r2SCAN meta-GGA predicts that Fe2GeAs (space group P-6m2, no. 187) has a net magnetization of 0.00 Bohr magnetons per atom. r²SCAN+rVV10 gives GaNbSbO5 (space group Pbam, no. 55) a density of 6.12 g cm⁻³, an energy above the lowest-energy combination of other phases of 200 meV/atom and a cohesive energy (E_coh) of 5.43 eV per atom. r2SCAN meta-GGA gives Ti4FeCoRh4Sn4 (space group P-42m, no. 111) a heat of formation of -0.61 eV per atom. r²SCAN+rVV10 predicts that KMn4As3 (space group P4/mmm) has a net magnetization of 0.00 Bohr magnetons per atom.